Calculated properties

At the DFT-PBEsol level, Ta2RuAl3(10-10) (#194) (13.3 Å film) shows a near-Fermi-level density of states (DOS, window half-width ≈ 0.2 eV) of 0.632 states/eV per atom.
According to DFT-HSE06, the point defect Y_{Cu}^{×} in CaYCu2Ge2 (#164) (24-atom cell, from the pure elements) (remark: doubtful: it includes the strain energy of another functional's geometry) has an energy of formation of 0.8 eV.
According to HSEsol, MnAuAg(110) (#107) (4.7 Å film) (remark: doubtful: it includes the strain energy of another functional's geometry) has a surface formation energy of 1.1 J m-2.
At the DFT-PBEsol level, the point defect Ga_{Mn} (site 2 of 2) in alpha-MnMoO4 (#12) (1 in 4) (remark: not the ground state) shows a total magnetization of the cell of 14 μB and a largest single-site spin moment (m_max) of 3.976 μB.
At the HISS level, the (100) surface of CePd2Si2 (I4/mmm) (4.1 Å film) shows a near-Fermi-level density of states (DOS, window half-width ≈ 0.2 eV) of 0.534 states/eV per atom, a spin polarisation of the electronic states near the Fermi level of -13.21 % and a largest single-site spin moment (m_max) of 0.996 μB.
At the r2SCAN+rVV10 level, the point defect V_{Ni}^{×} in YNi2Ga (#194) (32-atom cell) shows a near-Fermi-level density of states (DOS, window half-width ≈ 0.4 eV) of 0.583 states/eV per atom.
At the DFT-HSE06 level, Al3B3P4As2 (Cm) shows a calculated largest E_g near the Fermi energy of 1.141 eV and a calculated highest occupied to lowest unoccupied eigenvalue gap of 1.141 eV.
According to DFT-PBEsol, the point defect V_{Hf}^{×} in ordered Hf0.5Ti0.5O2 (#4) (24-atom cell) has a total magnetization of the cell of 2 μB and a largest single-site spin moment (m_max) of 0.583 μB.
At the SOGGA11 level, the point defect Tl_{In} in Mg4Pd3In (#123) (12.5% Tl) shows a near-Fermi-level density of states (DOS, window half-width ≈ 0.4 eV) of 0.336 states/eV per atom.
According to DFT-PBEsol, a neutral Hf vacancy (site 3 of 3) in Hf5Te8 (C2/m) (26-atom cell, Hf-rich) has an energy of formation of 2.0 eV.
According to r2SCAN+rVV10, WMo2VTe8 (#187) has a unit cell dimension a of 3.556 Å and a c of 28.27 Å.
According to DFT-PBEsol, LuY2Fe9 (#166) has an atomic volume of 14 Å³ per atom.
According to DFT-PBEsol, the point defect Ir_{Os} in UOs3B2 (#191) (11.1% Ir) has a unit cell dimension a of 5.524 Å, a c of 2.941 Å, an average bond length at the dopant site (4 nearest neighbors) of 2.175 Å and a per-atom volume change ΔV/V_0 of 0.129 %.
According to DFT (LDA), the point defect I_{C}^{×} in Ba2CN2I2 (#12) (28-atom cell) has a total magnetization of the cell of 1 μB and a largest single-site spin moment (m_max) of 0.334 μB.
At the PET-MAD-S 1.6 (machine-learned potential) level, Nb2TiMoC4(100) (#119) (11.0 Å film) shows a surface formation energy of 1.4 J m-2.
At the DFT (LDA) level, Y substituting for Ca in Ca2Pd3Ag (R-3m) (25% Y) shows a near-Fermi-level density of states (DOS, window half-width ≈ 0.4 eV) of 0.419 states/eV per atom.
According to DFT-r2SCAN, the point defect V_{C}^{×} (site 3 of 3) in HfTi5C3N3 (#99) (48-atom cell) has a near-Fermi-level density of states (DOS, window half-width ≈ 0.4 eV) of 0.324 states/eV per atom.
At the DFT-PBEsol level, Rb2IBrF2 (Cmcm) shows an atomic volume of 28 Å³ per atom.
At the DFT-HSE06 level, ordered RbAgCd0.5Hg0.5Se2 (#21) shows an arithmetic mean of the Voigt and Reuss shear moduli of 10.06 GPa, a Young's modulus (Voigt–Reuss–Hill average) of 26.48 GPa, an E_mix (ref. RbAgHgSe2 and RbAgCdSe2, both I-4m2) of 0.725 meV per atom, a ν_VRH of 0.315, a longitudinal sound speed in the polycrystalline material of 2.502 km s⁻¹ and a v_t (polycrystal) of 1.299 km s⁻¹.
According to DD-r2SCANH, the point defect Bi_{Ca} in KCaCl3 (#63) (1 in 6) (remark: doubtful) has a calculated largest E_g near the Fermi energy of 3.917 eV.
According to DFT-r2SCAN, the point defect Bi_{Sb}^{×} in Zr6BiSb (#200) (32-atom cell, from the pure elements) has an energy of formation of 0.8 eV.
According to optB88-vdW, the point defect Mn_{Ru} in BaNiRuGe2 (#119) (1 in 5) (remark: doubtful: it includes the strain energy of another functional's geometry) has a substitution energy E_sub of 0.7 eV.
At the MACE-MPA-0 (machine-learned potential) level, As substituting for Se in Mg2CdZnSe4 (I-42m) (1 in 16) shows a substitution energy E_sub of 1.7 eV.
According to EAM (force field), CoPtNi2 (#119) has an atomic volume of 12 Å³ per atom.